Simulation summary

| compound | symmetry | case | method | remark | result |
|---|---|---|---|---|---|
| rhombohedral lanthanum aluminium oxide | - | Cu at the Al position, charge -2, atom: O with 1 Al at 1.80 Å, 1 Cu at 2.08 Å and 4 La at 2.40 to 2.88 Å, 2.1 Å from the defect | HSE06 ΔSCF on r2SCAN geometries | such values missed their lab check | O 1s core-level shift (CLS) referenced to the ideal bulk crystal -0.89 eV |
| alpha-aluminum(III) oxide | - | As at the Al position, net spin 1 μB at charge -3 and 0 μB at charge -4, in a metastable form at charge -3 | DD-r2SCAN | one charge is never the lowest (negative U); an unsure charge correction | mass-weighted structural difference ΔQ = (Σ mi ΔR_i²)^½ between charge states -3 and -4 5.69 amu^½ Å; maximum ionic displacement between the -3 and -4 charge states 0.58 Å |
| reaction AlH(N(CH3)2)2* → Al(N(CH3)2)2* + H* on Al-terminated Ni2Al3(10-11) | - | - | harmonic transition-state theory on rev-vdW-DF2 | this method missed its lab check on barriers | log10(kf/s⁻¹) at 200 °C 2.7; log10(kf/s⁻¹) at 300 °C 4.6; log10(kf/s⁻¹) at 400 °C 5.9; log10 of the reverse rate constant in s⁻¹ at 300 °C, per site at unit coverages 7.3; log10 of the reactive uptake coefficient per gas-surface collision at T = 300 °C 0.0 |
| diffusion of the interstitial B along the Σ5 (310)[001] symmetric tilt grain boundary in L12 Al3Sc | - | - | RPBE | not checked against measurements | energy barrier to migration along [001] 0.82 eV; energy barrier to migration along [1-30] 1.52 eV; lowest-direction migration energy relative to bulk -0.75 eV; migration barrier in the easiest direction minus the bulk's, plus the segregation energy -1.67 eV |
| wolfram | Im-3m | ordered alloy with Ti substituting for 1 of 16 W atoms, neutral W15Ti cell of symmetry Pm-3m, in tension along [100], other stresses relaxed | DFT (r2SCAN) | - | true stress σ at a tensile strain of 15% 33.3 GPa; true stress σ at a tensile strain of 16.4% 33.5 GPa; true stress σ at a tensile strain of 17.5% 33.4 GPa; true stress σ at a tensile strain of 18.8% 32.8 GPa; true stress σ at a tensile strain of 20% 31.7 GPa |
| amorphous phase of ZnSnO3 | - | reaction Sn-O + HF → Sn-F + H-O of one molecule with one Sn-O bond, at one 2.05 Å bond picked for a low transition state, with the attacked Sn bonded to 6 O, and the leaving O to 3 Sn at angles of 109° and 144° to the bond | transition-state theory on r2SCAN+rVV10 | not checked against measurements; a learned potential made the glass; may be several orders of magnitude too high; the search is unsure in glasses with a metal; rough, as the saddle's unstable mode wasn't resolved; the attacked bond doesn't fully break; no tunnelling or back reaction | log10(k/s⁻¹) at 25 °C, with the molecule already next to the bond 9.1 |
| (0001) surface of ruthenium with every fcc hollow occupied by one hydrogen atom | - | C atom (in a molecule with no bond to the surface; bonded to 3 C) of intact adsorbed benzaldehyde, coverage 0.99 per nm² | RPBE ΔSCF on r2SCAN+rVV10 geometries | its lab check passed, but had no case like this; a charge-transfer final state, so the main line may lie higher | binding energy of the C 1s photoemission line (zero at the Fermi level, calibrated using one measured line) 284.22 eV |
| cubic diindium trioxide | - | complex of Sn at the In position and a vacancy on the In sublattice, on the In site with 6 O neighbours at a mean 2.18 Å and the In site with 6 O neighbours at a mean 2.19 Å, net spin 1 μB at charge +1 and 0 μB at charge 0 | DFT (r2SCAN) | one charge is never the lowest (negative U); a lower electronic state was found; the host also self-traps holes; such barriers missed their lab check, and real ones can be far lower | Marcus-theory energy barrier to hole capture, initial charge 0 0.00 eV |
| hydroxylated hexagonal La2O3(0001), with 10.0 OH per nm² | - | surface O atom (bonded to H and 2 La, and to Zr of the adsorbate; level with the adsorbate-free surface's top heavy atom; one of 2 alike) beside the adsorbed product of the step O-Zr(C5H5)(NMe2)2* + H2O → O-Zr(C5H5)(NMe2)(OH)* + HNMe2 (earlier: ZrCp(NMe2)3 binds at O-H and loses NMe2 as HNMe2), coverage 0.83 per nm² | HSE06 ΔSCF on r2SCAN+rVV10 geometries | its lab check passed, but had no case like this; one of several forms of this termination; the surface is metastable, as it has a lower form; the substrate's O line converged slowly; the product may have lower forms; a little less sure, as it converged slowly | XPS chemical shift of O 1s from the substrate component 2.42 eV |
| amorphous mixed oxide of indium, gallium and zinc in the atomic proportions 3:1:2 | - | In atom (bonded to 6 O; 2.61 Å from the defect) at interstitial H (charge -1; as a hydroxyl; nearest metals Ga at 2.4 Å, Ga at 2.5 Å, In at 2.6 Å, In at 2.7 Å and Zn at 3.2 Å) | LAK on r2SCAN geometries | such values missed their lab check, which had only other elements; a learned potential made the glass; it may ionize in a larger cell; metals trap two of the electrons, and in HSE06 such forms are almost never as stable as charge +1 | ¹¹⁵In nuclear quadrupole coupling constant (C_Q) -219 MHz |
| rutile titanium(IV) oxide | P42/mnm | complex of Ga at the Ti position and a H interstitial defect, charge -1, spin 1/2, about C1 symmetry, nucleus: O with 3 Ti at 1.89 to 2.04 Å, 2.04 Å from the atom with the most spin | hybrid DFT (HSE06) | - | net p-electron spin within the atom's projector augmented-wave sphere -0.007 electrons |
| ordered Mg0.75Cd0.25Te | P-43m | Ge at the Cd position, an ordered alloy | DD-RSH-CAM | - | zero-phonon transition energy for electron capture by the q = +1 defect 1.95 eV; Franck–Condon shift for electron capture at charge +1 0.41 eV; mean energy of the phonons coupled to electron capture by a center of charge +1 22 meV; lower bound to the Huang-Rhys S factor for electron capture at a centre in charge state +1 19.0; configuration-coordinate crossing-point barrier for electron capture by the +1 charge state 1.46 eV; emission peak energy for radiative electron capture in charge state +1 1.54 eV |
| amorphous In-Ga oxide (In:Ga = 1:2) | - | Ga atom (bonded to 4 O; 2.99 Å from the defect) at an O vacancy holding two H (charge +2; as one H on metal and a hydroxyl; the missing O was bonded to 2 In and 1 Ga; nearest metals Ga at 1.9 Å, In at 2.7 Å, Ga at 3.0 Å, Ga at 3.2 Å and In at 3.4 Å) | LAK on r2SCAN geometries | such values missed their lab check; a learned potential made the glass | ⁷¹Ga quadrupolar coupling constant C_Q 23.6 MHz |
| Ru(acac)2(CO)2 adsorbed on Al-terminated RuAl(100) | - | acac: acetylacetonate | rev-vdW-DF2 | - | d_min(C–Al), adsorbate C to surface Al 2.11 Å; longest intra-adsorbate Ru-O bond length 2.27 Å |
| hydroxylated HfO2 (monoclinic) (-111), 2.3 terminal + 2.3 bridging OH/nm^2 | - | reaction O-H* + (O)2Hf(NEtMe)2* → (O)3Hf(NEtMe)* + HNEtMe (later ligand exchange; following O-H* + Hf(NEtMe)4 → O-Hf(NEtMe)3* + HNEtMe and then O-H* + O-Hf(NEtMe)3* → (O)2Hf(NEtMe)2* + HNEtMe; the grafted Hf is bonded to three O of the surface), 1.31 nm² cell | rev-vdW-DF2//r2SCAN+rVV10 | r2SCAN+rVV10 missed its lab check on barriers; a lower path may exist; the path ends above the lowest product, and the step's own rise may be far lower | effective energy barrier including the desorption step (largest climb from any state to any later state) 2.25 eV |
| Mo3Si | Pm-3n | interstitial Cu | PBEsol on r2SCAN geometries | not checked against measurements | heat of solution of Cu from bulk copper 5.98 eV |
| reaction NiCp(NO)* → Ni(NO)* + (Cp)* on Ni-terminated δ-Ni2Si(100) (axes b < a < c) precovered with 5.7 CH3 per nm² | - | 1.05 nm² cell | harmonic transition-state theory on optB88-vdW//rev-vdW-DF2 | the same calculation in rev-vdW-DF2 missed its lab check on clean surfaces' barriers; the layer rearranges into a higher form than its reference, and a lower one may exist; may be too fast, as any rise to the separated fragments isn't counted | log10(kf/s⁻¹) at 200 °C -2.6; log10(kf/s⁻¹) at 300 °C 0.3; log10(kf/s⁻¹) at 400 °C 2.4; log₁₀ of the reaction probability per gas-surface collision at 300 °C, without blocking by the layer -2.7 |
| bare Ni(111) substrate | - | ordered monolayer of the carboxylic acid C13H23F3O2 (R-COOH → RCOO* + ½ H2, R = 12,12,12-trifluorododecyl), 4.81 molecules per nm², 1 per cell | r2SCAN+rVV10 on rev-vdW-DF2 geometries | not checked against measurements; uncertain by about 0.2 μB | m_spin(coated FM slab) − m_spin(uncoated FM slab) 0.0 μB per molecule |
| FE KNbO3 (tetragonal, P4mm, (001) orientation) contacted on both sides by TiN(001) electrodes shorted together | - | 17 cation planes thick, ending in KO, rock-salt TiN strained to fit the film, started as one domain, polarity named as it started | r2SCAN+rVV10 | not checked against measurements; the electrode is strained by up to 6.0%; the film split into two opposed domains, so its polarization and field are only means; carriers spilled into the film in r2SCAN+rVV10, so barriers and fields reflect a pinned band edge, not the interface; rough, as the potential in the film isn't linear | out-of-plane E-field in the film (negative if depolarizing) 0.1 MV/cm |
| amorphous phase of Na2Si2O5 | - | reaction Na-O + NH3 → Na-NH2 + H-O of one molecule with one Na-O bond, at one 2.2 Å bond picked for a low transition state and for a low product, with the attacked Na bonded to 3 O, and the leaving O to 1 Si and 2 Na at angles of 87° and 145° to the bond | PBE0-D3(BJ) on r2SCAN+rVV10 geometries | the same calculation in r2SCAN+rVV10 missed its lab check on reaction energies; a learned potential made the glass; other bonds change too; the search is unsure in glasses with a metal; includes a lasting rearrangement of the glass | reaction energy relative to the gas-phase molecule and the pristine glass (negative = exothermic) 0.29 eV |
| amorphous ternary oxide containing indium and zinc in a mole ratio of 1 to 5 | - | O atom (bonded to 1 In and 3 Zn; 2.84 Å from the defect) at interstitial H (charge +1; as a hydroxyl; nearest metals Zn at 2.2 Å, Zn at 2.4 Å, Zn at 2.5 Å, Zn at 2.6 Å and Zn at 3.0 Å) | DFT (r2SCAN) | such values missed their lab check; a learned potential made the glass; includes a lasting rearrangement of the glass | ¹⁷O quadrupole coupling constant (C_Q) -1.76 MHz; electric-field-gradient (EFG) asymmetry η 0.41 |
| amorphous mixed oxide of indium, gallium and zinc in the atomic proportions 1:2:1 | - | Ga atom (bonded to 4 O; 3.44 Å from the defect) at an O vacancy holding one H (charge -1; as H on metal; the missing O was bonded to 1 In and 2 Ga; nearest metals Ga at 1.7 Å, Ga at 2.1 Å, Ga at 2.5 Å, In at 3.2 Å and In at 3.4 Å) | LAK on r2SCAN geometries | such values missed their lab check; a learned potential made the glass; metals trap two of the electrons, and in HSE06 such forms are almost never as stable as charge +1; includes a lasting rearrangement of the glass | ⁷¹Ga quadrupolar coupling constant C_Q -16.8 MHz |
| CH4* on Si/Ti-terminated Ti5Si3(0001) | - | - | optB88-vdW//rev-vdW-DF2 | the same calculation in rev-vdW-DF2 missed its lab check on binding energies; the program warned about an electronic state | Gibbs free energy change on adsorption (harmonic) at 200 °C and 10 Pa 0.70 eV; Gibbs free energy change on adsorption (harmonic) at 300 °C and 10 Pa 0.88 eV; Gibbs free energy change on adsorption (harmonic) at 400 °C and 10 Pa 1.06 eV |
| SiH2N(CH3)2* → N(CH3)2* + SiH2* on the Ni/Si-terminated NiSi(010) surface (b < a < c) | - | - | rev-vdW-DF2 | - | N-Si bond length in the transition state (breaking bond) 2.41 Å; TS imaginary mode frequency with a frozen slab (absolute value) 154 cm^-1; net charge on the adsorbate at the saddle point (Bader partitioning) -0.49 e; zero-point energy correction to the forward activation energy -0.04 eV |